First-principles data

[HSE06 hybrid DFT] α-quartz silicon(IV) oxide [P3_221], silicon-site copper, charge +1, spin 2, about C2 symmetry, nucleus: Si with 4 O at 1.59 to 1.69 Å, 3.36 Å from the atom with the most spin, mean of 2 alike (remark: a lower, rearranged state exists; the isotropic part lacks core polarization): ²⁹Si a_iso = 8.47 MHz, silicon-29 dipolar hyperfine coupling constant (A∥ − A_iso)/2 = -0.36 MHz
[PBEsol on HSE06 geometries] SiO2/Si(110) interface, Si dangling bond (backed by three Si, a centre of the Pb family) (charge +1; 1.0 Å into the Si from the interface; nearest its centre are Si at 0.0 Å, Si at 2.3 Å and Si at 2.3 Å) in a stack (remark: atoms' shifts narrowly missed their lab check; one small model of the interface): defect-induced Si 2p BE shift in the initial-state approximation (one atom, 0.0 Å from the defect center) = 1.39 eV, defect-induced Si 2p XPS binding energy shift in the initial-state approximation, averaged over the 2 atoms forming the lower-valued of 2 sets located 2.3 Å from the center of the defect = 0.55 eV, initial-state contribution to the defect-induced Si 2p binding-energy shift ΔE_B of an individual atom 2.3 Å from the defect center (algebraically higher of 2 distinct shifts at that distance) = 0.60 eV, defect-induced O 1s BE shift in the initial-state approximation (one atom, 3.3 Å from the defect center) = 0.44 eV, initial-state O 1s core-level shift (CLS) in binding energy due to the defect for a single atom at 3.4 Å from its centre (lower in value of 2 inequivalent sites there) = 0.34 eV, initial-state contribution to the defect-induced O 1s binding-energy shift ΔE_B of an individual atom 3.4 Å from the defect center (algebraically higher of 2 distinct shifts at that distance) = 0.44 eV
[r2SCAN-D4//ωB97X-D3(BJ)] gas-phase ion-pair formation e⁻ + GaMe2(iPr) → GaMe2⁺ + iPr⁻ + e⁻ (remark: not checked against measurements): 0 K thermochemical threshold energy = 8.96 eV
[r2SCAN+rVV10//rev-vdW-DF2] N2(ads) on hex. MoSi2(10-11) (Si-term.) (remark: the same calculation in rev-vdW-DF2 missed its lab check; the surface itself rearranges): adsorption energy E_ads (negative = bound) = -0.19 eV, formation energy with NH3(g) and H2(g) as reference states = 1.80 eV
[transition-state theory on optB88-vdW//r2SCAN+rVV10] clean tungsten (110) surface, bis(tert-butylimido)bis(dimethylamido)molybdenum adsorbed on a full inhibitor layer of ethanol (bound by EtOH → C2H5O* + ½ H2; 6.7 per nm²), less one molecule per cell,, 1.48 nm² cell, gas at 10 Pa (remark: not checked against measurements; the reference layer relaxed to a lower form; with estimated vibrations): log10(equilibrium coverage) of the molecularly adsorbed species at 250 °C, as a fraction of sites and with reactions neglected = -6.6
[HSE06 on r2SCAN geometries] amorphous InGaZnO4 (cooled at 3 K/ps), Zn atom (bonded to 4 O; 2.90 Å from the defect) at interstitial H (charge +1; as a hydroxyl; nearest metals Zn at 2.4 Å, In at 2.7 Å, Zn at 2.9 Å, Ga at 3.0 Å and Zn at 3.0 Å) (remark: such values missed their lab check; a learned potential made the glass; includes a lasting rearrangement of the glass): nuclear quadrupole coupling constant C_Q of ⁶⁷Zn = 16.0 MHz
[r2SCAN-D4//ωB97X-D3(BJ)] gas-phase dissociative electron attachment e⁻ + SbMe2(NCO) → SbMe(NCO) + CH3⁻ (remark: not checked against measurements): 0 K thermochemical threshold energy = 2.44 eV
[r2SCAN on r2SCAN+rVV10 geometries] bare Ru(0001), surface Ru atom (bonded to 9 Ru, and to C of the adsorbate; level with the adsorbate-free surface's top heavy atom; one of 3 alike) beside intact adsorbed benzene, coverage 0.99 per nm²: Bader charge on Ru in the ground state = 0.10 e, Q_Bader of Ru (final state, incl. core-hole charge) = -0.20 e
[ωB97M-V/C-PCM//B3LYP-D4] F⁻ attack on a SiF3-OSi(OH)3 cluster representing SiO2 with Si–O bond rupture in aqueous medium, 3 further explicit waters, etchant at 1 mol/L, an alternative to the lowest path found, associative path (remark: this method missed its lab check; rough, as a constrained structure stands in for a saddle): free energy of activation ΔG_act (25 °C, max. rise from reactants or any prior minimum) = 57.0 kJ mol⁻¹
[HSE06 on r2SCAN+rVV10 geometries] 5-layer stack of WSe2 in AbA CaC AcA BaB AbA stacking, sites lettered from the bottom, anions in capitals (remark: not checked against measurements): conduction band minimum at 0.53 of the way along Γ–K relative to the top vacuum level = -3.587 eV, layer-projected weight of the conduction band minimum (CBM) on layer 1 from the bottom = 4 %, layer-projected weight of the conduction band minimum (CBM) on layer 2 from the bottom = 17 %, layer-projected weight of the conduction band minimum (CBM) on layer 3 from the bottom = 28 %, layer-projected weight of the conduction band minimum (CBM) on layer 4 from the bottom = 34 %, layer-projected weight of the conduction band minimum (CBM) on layer 5 from the bottom = 17 %
[rev-vdW-DF2//r2SCAN+rVV10] hydroxylated (0001) surface of α-Al2O3 with a bridging OH density of 15.3 nm⁻², reaction O-H* + Ru(EtCp)(dmpd) → O-Ru(EtCp)* + Hdmpd (first ligand exchange; dmpd = 2,4-dimethylpentadienyl), 1.37 nm² cell (remark: r2SCAN+rVV10 missed its lab check on barriers; a higher saddle may lie on the way; a lower path may exist; includes a rearrangement after desorption; the saddle covers only part of the step): energetic span δE, max(E_j − E_i) with state j after state i, desorption included = 2.88 eV
[ωB97M-V//ωB97X-D3(BJ)] gaseous OsF⁻, anion of: osmium monofluoride: lowest-energy spin multiplicity = 5
[ωB97X-D3(BJ)] complex formed between MoCl5 and Si(NH2)4 in the gas phase before they react to yield Mo(NH2)Cl4 and SiCl(NH2)3, doublet; second reactant: a molecular model of an amino group; surface modeled: silicon nitride: S_rel (298 K, 1 bar, separated reactants as zero) = -179.4 J/(mol K), Hirshfeld charge of the first reactant fragment = -0.17 e, fragment spin population of reactant 1 = 1.00
[HSE06 hybrid DFT] ordered In0.125Al0.875N [Cm], phosphorus interstitial defect, an ordered alloy (remark: a lower state may be missing; the guest may have taken a host atom's site; an unsure finite-size correction; the host's gap may be too narrow; this method missed its lab check): (+5/+3) level relative to the valence band maximum = 1.30 eV, (+5/+3) level's depth below the conduction band minimum = 3.25 eV
[ωB97M-V/C-PCM//B3LYP-D4 with no outer waters] the aqueous equilibrium [Y(H2O)8]³⁺ + NH2OH ⇌ [Y(NH2OH)(H2O)7]³⁺ + H2O, ligand, in any protonation state: hydroxylamine (remark: the same calculation in ωB97M-V/SMD missed its lab check): log stability constant (log₁₀ K) at 25 °C = 0.9
[ωB97M-V/SMD//B3LYP-D4] the first transition state in the aqueous cleavage of the Si-N bond of Si(NH2)2(OH)-NHSiH3 (a cluster model of silicon nitride) by F⁻, 3 further explicit waters, etchant at 1 mol/L, associative path; at this point: Si-F forms: Wiberg bond index of the Si–N bond to the leaving group = 0.76, central Si atomic charge (IAO) = 1.79 e, leaving N atom charge (IAO) = -1.19 e, Wiberg bond order of the Si–F bond being formed = 0.12
[r2SCAN ΔSCF] MgO [Fm-3m], C on O's site, charge +4, atom: O with 1 C at 1.47 Å and 6 Mg at 2.15 to 2.46 Å, 1.5 Å from the defect (remark: such values missed their lab check): ΔE_B(O 1s) relative to the perfect crystal = 3.75 eV, initial-state O 1s binding-energy shift with respect to the pristine crystal = 4.03 eV, screening contribution to the O 1s binding-energy shift with respect to the pristine crystal = -0.28 eV
[rev-vdW-DF2//r2SCAN+rVV10] initially unpassivated, dimerized silicon (100) in the buckled p(2×2) structure, after adsorbing 6.8 bromine atoms per nm², reaction HBr(g) → Br(surface) + 1/2 H2(g), 1.18 nm² cell (remark: r2SCAN+rVV10 missed its lab check on metals): mean differential reaction energy over the range from zero to this coverage = -1.80 eV
[scalar-relativistic r2SCAN] two-atom system of uncharged Mg and Co in free space, lowest electronic state found, positive if the Co end is positive: μ(R = 1 Å) = 3.20 D, μ(R = 1.1 Å) = 2.31 D, μ(R = 1.2 Å) = 0.95 D, μ(R = 1.3 Å) = 0.01 D, μ(R = 1.4 Å) = 0.79 D, μ(R = 1.5 Å) = 0.54 D
[transition-state theory on optB88-vdW//r2SCAN+rVV10] OH-terminated amorphous Ta2O5 (4.7 OH nm⁻²), reaction O-[C5H13O2Si]* + Hf(NMe2)4 → O-Hf(NMe2)3* + [C5H13O2Si]NMe2 (Hf(NMe2)4 = tetrakis(dimethylamido)hafnium) at a full inhibitor layer of trimethoxy(propyl)silane (bound by Si(nPr)(OMe)3 + H* → SiC5H13O2* + CH4O; 1.6 per nm²), less one molecule per cell,, 1.27 nm² cell, gas at 10 Pa (remark: not checked against measurements; from a constrained structure, not a true saddle; one patch of a glass that a learned potential made; other bonds change too; the slab has a lower form; with estimated vibrations): log10 of the net rate per site in s⁻¹ at 150 °C, ignoring competing reactions = -14.0, log10 of the net rate per site in s⁻¹ at 250 °C, ignoring competing reactions = -12.6, log10 of the net rate per site in s⁻¹ at 350 °C, ignoring competing reactions = -11.7
[transition-state theory with Eckart tunneling on r2SCAN-D4//ωB97X-D3(BJ)] gas-phase reaction HfCp2Cl2 + Si(OH)(CH3)(OSiH3)2 → Hf(OSi(CH3)(OSiH3)2)Cp2Cl + HCl, second reactant: a molecular model of a silanol beside a methyl; surface modeled: a low-k organosilicate (remark: not checked against measurements; overstated, as the saddle lies below the reactants): log₁₀ of the second-order rate constant (cm³ molecule⁻¹ s⁻¹) in the infinite-pressure limit at 100 °C = -16.8, log₁₀ of the second-order rate constant (cm³ molecule⁻¹ s⁻¹) in the infinite-pressure limit at 200 °C = -17.0, log₁₀ of the second-order rate constant (cm³ molecule⁻¹ s⁻¹) in the infinite-pressure limit at 300 °C = -17.1, log₁₀ of the second-order rate constant (cm³ molecule⁻¹ s⁻¹) in the infinite-pressure limit at 400 °C = -17.2
[a collision-limit estimate on ωB97M(2)//PBE0-D3(BJ)] the gas-phase reaction InMe(OMe)2 → In(OMe)2 + Me (remark: not checked against measurements): log10 k_∞ (s⁻¹), upper bound, 200 °C = -11.7, log10 k_∞ (s⁻¹), upper bound, 300 °C = -6.7, log10 k_∞ (s⁻¹), upper bound, 400 °C = -3.1
[binary-encounter-Bethe (BEB) theory on Hartree-Fock orbitals with an ωB97M-V threshold] gaseous PbMe, name: methyllead (remark: not checked against measurements; too low, as an outer core shell is left out): total electron-impact ionization cross section Q_ion(50 eV) = 8.27 Å², total electron-impact ionization cross section Q_ion(70 eV) = 8.04 Å², total electron-impact ionization cross section Q_ion(100 eV) = 7.30 Å², total electron-impact ionization cross section Q_ion(200 eV) = 5.28 Å², total electron-impact ionization cross section Q_ion(500 eV) = 2.89 Å², total electron-impact ionization cross section Q_ion(1000 eV) = 1.71 Å²
[rev-vdW-DF2//r2SCAN+rVV10] (2×1) Ge(100) with one hydrogen atom chemisorbed on each atom of the surface dimers, etch step (*Ge)2(*GeH)GeF + HF(g) + H2O(g) → (*Ge)(*GeH)GeF2 + *GeH + H2O(g) (HF breaking the Ge-Ge back bond, with H2O as the proton's relay), 1.28 nm² cell (remark: r2SCAN+rVV10 missed its lab check on barriers): reaction barrier measured from the adsorbed initial state = 1.56 eV, transition state energy E_TS referenced to the free reactants = 0.55 eV, activation energy of the reverse reaction starting from the adsorbed products = 0.90 eV